DFT results

crystal; space group; system; functional; result
WMo2ReS8; P3m1; strained +3% in shear between [1-100] and [11-20]; PBE+D3(BJ); "average nearest-neighbor distance ⟨d_NN⟩ 2.390 Å; d_min(S–first shell) 2.385 Å; longest S bond length in the first coordination shell 2.419 Å"
ReMoO6; Cmmm; ε_biax = +1.5% in the (100) plane, all other strains zero; PBE; "average nearest-neighbor distance ⟨d_NN⟩ 1.900 Å; d_min(Mo–first shell) 1.899 Å; longest Mo bond length in the first coordination shell 1.954 Å"
zinc-blende GaBi; F-43m; on the lattice of GaSb; PBE; "average nearest-neighbor distance ⟨d_NN⟩ 2.692 Å; mean distance between the bismuth site and the 4 closest atoms 2.692 Å"
TaWMoP3; Cm; ε_biax = -3% in the (100) plane, all other strains zero; PBE; "average nearest-neighbor distance ⟨d_NN⟩ 2.409 Å; d_min(P–first shell) 2.391 Å; longest P bond length in the first coordination shell 2.493 Å"